Calculated properties

Compound, Symmetry, Case, Theory, Remark, Result, experiment
rhombohedral In2CO, R3m, "(11-20) face, 9.2 Å film", PBEsol, -, N(E) within ~0.2 eV of E_F 0.221 states/eV per atom, -
hexagonal MoSiC2, P63mc, "(11-20) face, 7.8 Å film", PBE, -, N(E) within ~0.2 eV of E_F 0.338 states/eV per atom, -
L21 VCo2Sn, -, "(110) face, 4.2 Å film", PBEsol, -, N(E) within ~0.2 eV of E_F 1.295 states/eV per atom; largest local spin magnetic moment μ_spin 0.000 μ_B, -
orthorhombic WMoGe2Si2, Amm2, "(010) face, 4.6 Å film", PBE, -, N(E) within ~0.2 eV of E_F 0.698 states/eV per atom, -
CuAl2-type iron distannide, -, -, LDA, not the ground state, N(E) within ~0.2 eV of E_F 0.599 states/eV per atom; spin polarisation of the electronic states near the Fermi level -31.34 %; largest local spin magnetic moment μ_spin 1.427 μ_B, "ordered moment 1.6 μB (tetragonal, for Fe, neutron diffraction)"
PtCoO2, R-3m, -, PBE+U, doubtful, N(E) within ~0.2 eV of E_F 0.141 states/eV per atom, -
orthorhombic Ti3MoN2, Imm2, "(010) face, 4.2 Å film", PBE, -, N(E) within ~0.2 eV of E_F 0.970 states/eV per atom, -
tetragonal Sc2Ni2Sn, P4/mbm, "(100) face, 3.6 Å film", PBE, -, N(E) within ~0.2 eV of E_F 0.762 states/eV per atom, -
monoclinic ZrSnSe4, P2/m, "two-dimensional (2D) nanosheet, 3 layers", PBE+D3(BJ), -, N(E) within ~0.2 eV of E_F 0.248 states/eV per atom, -
monoclinic B3N2P, Cm, -, PBE, -, N(E) within ~0.2 eV of E_F 0.206 states/eV per atom, -
monoclinic NbMoSe4, Cm, "two-dimensional (2D) nanosheet, 2 layers", LDA, -, N(E) within ~0.2 eV of E_F 0.635 states/eV per atom, -
hexagonal ordered Zr0.5Ti0.5Ge, P-6m2, "(11-20) face, 7.9 Å film", PBE, -, N(E) within ~0.2 eV of E_F 0.658 states/eV per atom, -
monoclinic Pt3Se2Te4, Cm, "(010) face, 7.9 Å film", r²SCAN+SOC, -, N(E) within ~0.2 eV of E_F 0.475 states/eV per atom, -
L12 LuGa3, -, "(111) face, 7.2 Å film", LDA, doubtful, N(E) within ~0.2 eV of E_F 0.519 states/eV per atom, -
hexagonal TaSiC2, P63mc, "(10-10) face, 13.9 Å film", PBE, -, N(E) within ~0.2 eV of E_F 0.318 states/eV per atom, -
trigonal CoNiCu, P3m1, "(11-20) face, 4.9 Å film", PBEsol, -, N(E) within ~0.2 eV of E_F 1.143 states/eV per atom; spin polarisation of the electronic states near the Fermi level -69.81 %; largest local spin magnetic moment μ_spin 1.865 μ_B, -
orthorhombic ordered MoAs0.5P0.5, Pmn21, "(100) face, 6.5 Å film", r2SCAN, -, N(E) within ~0.2 eV of E_F 0.705 states/eV per atom, -
MoPt2-type VPt2, Immm, "(010) surface, 7.6 Å film", PBEsol, -, N(E) within ~0.2 eV of E_F 1.123 states/eV per atom, -
CoNi4Al5, P4/mmm, -, PBEsol, -, N(E) within ~0.2 eV of E_F 0.473 states/eV per atom; Voigt–Reuss–Hill shear modulus 76.65 GPa; Hill-averaged Young's modulus 200.9 GPa; stiffness matrix element C11 225.9 GPa; stiffness matrix element C12 152.0 GPa; stiffness matrix element C13 155.1 GPa, -
hexagonal LiGaGe, P63mc, "(11-20) face, 6.3 Å film", SCAN, doubtful, N(E) within ~0.2 eV of E_F 0.206 states/eV per atom, -
cubic LiAg2Cd, Fm-3m, "(110) face, 9.1 Å film", PBE+D3(BJ), doubtful, N(E) within ~0.2 eV of E_F 0.411 states/eV per atom, -
monoclinic Fe2Ni, C2/m, -, r2SCAN, -, N(E) within ~0.2 eV of E_F 0.686 states/eV per atom; spin polarisation of the electronic states near the Fermi level -61.90 %; largest local spin magnetic moment μ_spin 2.844 μ_B, -
orthorhombic TiTaAl4, Amm2, "(010) face, 3.9 Å film", PBEsol, -, N(E) within ~0.2 eV of E_F 0.714 states/eV per atom, -
Mn3Ir, P63/mmc, "(10-10) surface, 8.9 Å film", PBE, doubtful, N(E) within ~0.2 eV of E_F 1.030 states/eV per atom, -
tetragonal iron selenide, P4/nmm, "two-dimensional (2D) nanosheet, 3 layers", RPBE, doubtful, N(E) within ~0.2 eV of E_F 0.746 states/eV per atom, -
tetragonal tetrapalladium sulfide, P-421c, "(001) face, 8.3 Å film", r2SCAN, -, N(E) within ~0.2 eV of E_F 0.558 states/eV per atom, -
TaN, P63/mmc, "(10-10) surface, 12.5 Å film", PBE, -, N(E) within ~0.2 eV of E_F 0.288 states/eV per atom, -
tetragonal Ti2HfCN2, I4/mmm, "(110) face, 6.6 Å film", PBE, -, N(E) within ~0.2 eV of E_F 0.292 states/eV per atom, -
VFe, -, "(110)-oriented slab, about 10 Å thick", PBEsol, doubtful, N(E) within ~0.2 eV of E_F 1.167 states/eV per atom; spin polarisation of the electronic states near the Fermi level 26.03 %; largest local spin magnetic moment μ_spin 1.104 μ_B, -
orthorhombic ordered W0.25Mo0.75, Cmmm, "(010) face, 6.7 Å film", PBEsol, doubtful, N(E) within ~0.2 eV of E_F 0.869 states/eV per atom, -
orthorhombic nickel monosilicide, Pmmn, "(100) face, 10.4 Å film", PBE, -, N(E) within ~0.2 eV of E_F 0.382 states/eV per atom, -
orthorhombic ordered Ta0.5Nb0.5N, Imm2, -, PBE, -, N(E) within ~0.2 eV of E_F 0.068 states/eV per atom, -